DFT results

According to r2SCAN, the (100) surface plane of CsCuF3 (space group No. 127) (9.7 Å thick film) has a nearest-neighbor distance averaged over all atoms of 2.088 Å, a slab thickness d between the centres of the outermost atoms of 8.591 Å and a minimum atomic pair distance r_min of 1.811 Å. At the r2SCAN level, the (010) surface plane of Ag4CuIn (space group No. 38) (7.4 Å thick film) shows a nearest-neighbor distance averaged over all atoms of 2.685 Å, a slab thickness d between the centres of the outermost atoms of 6.703 Å and a minimum atomic pair distance r_min of 2.430 Å. According to r2SCAN, the (001) surface plane of MgPd2Ag6 (space group No. 12) (12.0 Å thick film) has a nearest-neighbor distance averaged over all atoms of 2.792 Å, a slab thickness d between the centres of the outermost atoms of 10.19 Å and a minimum atomic pair distance r_min of 2.728 Å. At the r2SCAN level, the (001) surface of LaNi4In6 (space group I-42m) (14.2 Å film) shows a nearest-neighbor distance averaged over all atoms of 2.600 Å, a slab thickness d between the centres of the outermost atoms of 13.39 Å and a minimum atomic pair distance r_min of 2.485 Å. At the HSE06 level, the (110) surface plane of B2NP (space group No. 26) (7.5 Å thick film) shows a nearest-neighbor distance averaged over all atoms of 1.611 Å, a slab thickness d between the centres of the outermost atoms of 6.333 Å and a minimum atomic pair distance r_min of 1.412 Å. At the r2SCAN level, the (10-10) surface plane of ScCuGe (space group No. 189) (16.7 Å thick film) shows a nearest-neighbor distance averaged over all atoms of 2.581 Å, a slab thickness d between the centres of the outermost atoms of 15.79 Å and a minimum atomic pair distance r_min of 2.461 Å. At the r2SCAN level, the (010) surface plane of Ti3Pt2NiGe3 (space group No. 44) (12.3 Å thick film) shows a nearest-neighbor distance averaged over all atoms of 2.449 Å, a slab thickness d between the centres of the outermost atoms of 10.29 Å and a minimum atomic pair distance r_min of 2.346 Å. According to HSE06, the (010) surface of AgZnInTe3 (space group Cm) (8.9 Å film) has a nearest-neighbor distance averaged over all atoms of 2.677 Å, a slab thickness d between the centres of the outermost atoms of 7.453 Å and a minimum atomic pair distance r_min of 2.598 Å. At the PBEsol level, a slab model of the (100) surface of CaMgGa2Al (~11 Å thick, outermost Al replaced by Sn) shows a nearest-neighbor distance averaged over all atoms of 2.697 Å, a z_max − z_min of the atomic positions of 9.076 Å and a nearest-neighbour separation between a substitutional atom and the host film of 2.724 Å. At the PBEsol level, a slab model of the (10-11) surface of aluminum (Al) (~11 Å thick, outermost Al replaced by In) shows a nearest-neighbor distance averaged over all atoms of 2.817 Å, a z_max − z_min of the atomic positions of 10.13 Å and a nearest-neighbour separation between a substitutional atom and the host film of 2.894 Å. According to HSE06, the (10-11) surface plane of RaAs2O6 (space group No. 162) (3.5 Å thick film) has a nearest-neighbor distance averaged over all atoms of 1.835 Å, a slab thickness d between the centres of the outermost atoms of 2.281 Å and a minimum atomic pair distance r_min of 1.677 Å. At the r2SCAN level, the (110) surface plane of Y3ScAg2 (space group No. 123) (5.0 Å thick film) shows a nearest-neighbor distance averaged over all atoms of 2.974 Å, a slab thickness d between the centres of the outermost atoms of 2.530 Å and a minimum atomic pair distance r_min of 2.943 Å. At the r2SCAN level, the (010) surface plane of Ca4AuSnN2 (space group No. 38) (7.0 Å thick film) shows a nearest-neighbor distance averaged over all atoms of 2.378 Å, a slab thickness d between the centres of the outermost atoms of 5.649 Å and a minimum atomic pair distance r_min of 2.159 Å. According to PBEsol, the (110) surface plane of PuRu (space group No. 221) (14.1 Å thick film) (remark: doubtful) has a nearest-neighbor distance averaged over all atoms of 2.791 Å, a slab thickness d between the centres of the outermost atoms of 11.98 Å and a minimum atomic pair distance r_min of 2.619 Å. According to r2SCAN, the (100) surface plane of Nb2Si (space group No. 140) (6.1 Å thick film) has a nearest-neighbor distance averaged over all atoms of 2.549 Å, a slab thickness d between the centres of the outermost atoms of 4.604 Å and a minimum atomic pair distance r_min of 2.546 Å. At the HSE06 level, the (10-10) surface plane of MgCd2Se3 (space group No. 164) (10.3 Å thick film) shows a nearest-neighbor distance averaged over all atoms of 2.610 Å, a slab thickness d between the centres of the outermost atoms of 8.974 Å and a minimum atomic pair distance r_min of 2.537 Å. At the r2SCAN level, the (100) surface plane of Mg6RhAg (space group No. 139) (4.6 Å thick film) shows a nearest-neighbor distance averaged over all atoms of 2.736 Å, a slab thickness d between the centres of the outermost atoms of 2.635 Å and a minimum atomic pair distance r_min of 2.565 Å. According to PBEsol, the (10-10) surface plane of D019 TiCo3 (8.7 Å thick film) has a nearest-neighbor distance averaged over all atoms of 2.407 Å, a slab thickness d between the centres of the outermost atoms of 7.082 Å and a minimum atomic pair distance r_min of 2.351 Å. At the r2SCAN level, the (11-20) surface plane of YAgAl (space group No. 187) (6.9 Å thick film) shows a nearest-neighbor distance averaged over all atoms of 2.802 Å and a minimum atomic pair distance r_min of 2.647 Å. According to PBEsol, the (001) surface plane of CdSnGe2O6 (space group No. 15) (5.3 Å thick film) has a nearest-neighbor distance averaged over all atoms of 1.830 Å, a slab thickness d between the centres of the outermost atoms of 4.142 Å and a minimum atomic pair distance r_min of 1.711 Å. According to PBEsol, the (110) surface plane of CoPt4 (space group No. 87) (4.3 Å thick film) has a nearest-neighbor distance averaged over all atoms of 2.566 Å, a slab thickness d between the centres of the outermost atoms of 3.001 Å and a minimum atomic pair distance r_min of 2.540 Å. According to r2SCAN, the (100) surface plane of HfZrSn (space group No. 129) (10.2 Å thick film) has a nearest-neighbor distance averaged over all atoms of 2.954 Å, a slab thickness d between the centres of the outermost atoms of 8.553 Å and a minimum atomic pair distance r_min of 2.872 Å. At the r2SCAN+D3(BJ) level, a sheet of BiSbSe2Te (space group R3m) (2 layers) shows a nearest-neighbor distance averaged over all atoms of 2.898 Å, a z_max − z_min of the atomic positions of 17.11 Å and an average interlayer spacing of 9.913 Å. According to PBEsol, the (110) surface plane of Hf5Fe4Zn (space group No. 123) (6.6 Å thick film) has a nearest-neighbor distance averaged over all atoms of 2.617 Å, a slab thickness d between the centres of the outermost atoms of 4.466 Å and a minimum atomic pair distance r_min of 2.512 Å. According to HSE06, the (100) surface plane of ordered Sn0.8Ge0.2Te (space group No. 79) (19.7 Å thick film) has a nearest-neighbor distance averaged over all atoms of 2.908 Å, a slab thickness d between the centres of the outermost atoms of 19.01 Å and a minimum atomic pair distance r_min of 2.752 Å. According to r2SCAN, the (100) surface plane of SrNbIr (space group No. 129) (11.3 Å thick film) has a nearest-neighbor distance averaged over all atoms of 2.796 Å, a slab thickness d between the centres of the outermost atoms of 9.545 Å and a minimum atomic pair distance r_min of 2.409 Å. At the r2SCAN level, the (10-10) surface plane of Sr3InO (space group No. 194) (12.6 Å thick film) shows a nearest-neighbor distance averaged over all atoms of 2.744 Å, a slab thickness d between the centres of the outermost atoms of 10.44 Å and a minimum atomic pair distance r_min of 2.524 Å. At the r2SCAN level, the (010) surface plane of TaNi4Ga (space group No. 12) (3.9 Å thick film) shows a nearest-neighbor distance averaged over all atoms of 2.514 Å, a slab thickness d between the centres of the outermost atoms of 2.511 Å and a minimum atomic pair distance r_min of 2.510 Å. At the PBEsol level, the (10-10) surface plane of RbAgF2 (space group No. 166) (11.8 Å thick film) shows a nearest-neighbor distance averaged over all atoms of 2.189 Å, a slab thickness d between the centres of the outermost atoms of 10.29 Å and a minimum atomic pair distance r_min of 1.968 Å. According to r2SCAN, the (110) surface plane of Hf5Pd3 (space group No. 123) (11.4 Å thick film) has a nearest-neighbor distance averaged over all atoms of 2.766 Å, a slab thickness d between the centres of the outermost atoms of 9.618 Å and a minimum atomic pair distance r_min of 2.697 Å. According to r2SCAN, the (100) surface plane of ordered YAs0.2Sb0.8 (space group No. 139) (8.6 Å thick film) has a nearest-neighbor distance averaged over all atoms of 2.965 Å, a slab thickness d between the centres of the outermost atoms of 7.079 Å and a minimum atomic pair distance r_min of 2.812 Å. At the r2SCAN level, the (110) surface plane of La3Ag2Zn (space group No. 123) (10.6 Å thick film) shows a nearest-neighbor distance averaged over all atoms of 3.141 Å, a slab thickness d between the centres of the outermost atoms of 8.194 Å and a minimum atomic pair distance r_min of 3.112 Å.